DFT results

reaction Si2H6* → 2 SiH3* on Si-terminated C54-TiSi2(111) precovered with 8.8 Si per nm², supercell area of 1.36 nm² / RPBE//rev-vdW-DF2 (remark: not checked against measurements) / ΔE of reaction with adsorbates at infinite separation -0.84 eV
a single Ru adatom on one layer of pseudomorphic Co on Cu(100) / transition-state theory on RPBE with PBEsol's prefactor (remark: not checked against measurements; the adatom is metastable, as it's lower once it enters or rearranges the surface; the added element's arrangement is assumed) / hopping rate per path in the easiest direction at 25 °C 2.2 s⁻¹ / hopping rate per path in the easiest direction at 100 °C 580 s⁻¹ / hopping rate per path in the easiest direction at 250 °C 340000 s⁻¹ / hopping rate per path in the easiest direction at 400 °C 1.2e+07 s⁻¹